Relaxed structures from a DFT study of the reaction IrF6* → IrF5* + F* on Ir(211) precovered with 7.3 CO per nm²

They can include metastable forms and reference structures, such as a clean host or a free molecule. Learned potentials proposed many of the starting structures, and made any amorphous part.

A slab (C8Ir72O8), relaxed in rev-vdW-DF2 with the first 36 atoms held:
88
Lattice="10.5678 0 0 -2.1136 10.3543 0 0 0 25" pbc="T T F"
Ir 9.511 0.863 6
Ir 7.397 2.589 6
Ir 5.284 4.314 6
Ir 3.17 6.04 6
Ir 1.057 7.766 6
Ir -1.057 9.492 6
Ir 3.523 0 6.788
Ir 1.409 1.726 6.788
Ir -0.705 3.451 6.788
Ir 7.75 5.177 6.788
Ir 5.636 6.903 6.788
Ir 3.523 8.629 6.788
Ir 5.988 0.863 7.575
Ir 3.875 2.589 7.575
Ir 1.761 4.314 7.575
Ir -0.352 6.04 7.575
Ir 8.102 7.766 7.575
Ir 5.988 9.492 7.575
Ir 0 0 8.363
Ir 8.454 1.726 8.363
Ir 6.341 3.451 8.363
Ir 4.227 5.177 8.363
Ir 2.114 6.903 8.363
Ir 0 8.629 8.363
Ir 2.466 0.863 9.151
Ir 0.352 2.589 9.151
Ir 8.806 4.314 9.151
Ir 6.693 6.04 9.151
Ir 4.579 7.766 9.151
Ir 2.466 9.492 9.151
Ir 7.045 0 9.938
Ir 4.932 1.726 9.938
Ir 2.818 3.451 9.938
Ir 0.705 5.177 9.938
Ir -1.409 6.903 9.938
Ir 7.045 8.629 9.938
Ir 9.503 0.85 10.714
Ir 7.392 2.583 10.7
Ir 5.273 4.308 10.702
Ir 3.172 6.042 10.708
Ir 1.045 7.749 10.717
Ir -1.07 9.477 10.711
Ir 1.383 1.718 11.474
Ir 9.857 3.436 11.486
Ir 7.737 5.169 11.483
Ir 5.626 6.883 11.518
Ir 3.506 8.616 11.517
Ir 1.404 10.332 11.467
Ir 6.002 0.848 12.261
Ir 3.875 2.591 12.253
Ir 1.748 4.324 12.258
Ir -0.349 6.029 12.304
Ir 8.09 7.765 12.312
Ir 5.967 9.483 12.31
Ir 8.444 1.726 13.074
Ir 6.354 3.429 13.087
Ir 4.211 5.158 13.065
Ir 2.1 6.893 13.058
Ir -0.016 8.644 13.079
Ir -2.109 10.345 13.078
Ir 2.455 0.863 13.753
Ir 8.8 4.286 13.77
Ir 0.315 2.533 13.999
Ir 6.686 5.968 13.98
Ir 4.535 7.722 13.967
Ir 2.398 9.483 13.994
Ir 4.858 1.751 14.498
Ir 2.834 3.377 14.5
Ir 7.047 0.063 14.601
Ir 0.73 5.165 14.599
Ir -1.382 6.894 14.595
Ir 7.064 8.661 14.604
C 6.483 5.324 15.709
C 4.198 7.291 15.738
C 1.84 9.168 15.732
C -0.065 2.081 15.751
C 6.938 0.72 16.342
C 1.282 5.1 16.379
C -1.169 6.972 16.447
C 7.114 8.959 16.444
O -0.301 1.81 16.847
O 6.383 4.925 16.787
O 4.005 7.041 16.848
O 1.486 8.984 16.815
O 6.933 1.141 17.422
O 1.599 5.094 17.493
O -1.034 7.03 17.594
O 7.167 9.149 17.583
